Calculated properties

formula & space group & case & theory & K$_{0}$ [GPa] \\
\hline
zirconium lead boride (Zr$_{2}$PbB) & R$\bar{3}$m, no. 166 & - & MACE-MPA-0 (machine-learned potential) & 82 \\
Pb$_{2}$Lu$_{2}$ZnW$_{2}$O$_{12}$ & R$\bar{3}$, no. 148 & - & MACE-MPA-0+D3(BJ) (machine-learned potential) & 123 \\
ordered InAs$_{0.875}$Sb$_{0.125}$ & P$\bar{4}$m2, no. 115 & - & DFT-r2SCAN & 55 \\
KAlSTe & I2$_{1}$2$_{1}$2$_{1}$, no. 24 & - & PET-OMat-S (machine-learned potential) & 24 \\
MoPtAu & Cmmm & - & DFT-r2SCAN & 224 \\
Pd3Cu2 & R-3m & - & MACE-MPA-0 (machine-learned potential) & 143 \\
lanthanum niobium phosphide (LaNbP$_{2}$) & R$\bar{3}$m, no. 166 & - & DFT-PBEsol & 123 \\
Zr5TiGa2C2 & Amm2 & - & DFT-r2SCAN & 140 \\
intermetallic Sc$_{3}$Au$_{2}$Cu & P$\bar{3}$m1, no. 164 & - & MACE-MPA-0 (machine-learned potential) & 82 \\
intermetallic V$_{5}$W$_{3}$ & P4/mmm, no. 123 & - & PET-OMAD-S (machine-learned potential) & 212 \\
Fe7Ir3PdNi3 & P4mm & - & PET-OMat-S (machine-learned potential) & 189 \\
Rb$_{2}$GeBr$_{4}$ & I4/mmm, no. 139 & lattice fixed to that of Cs$_{2}$GeBr$_{4}$ & DFT-r2SCAN & 11 \\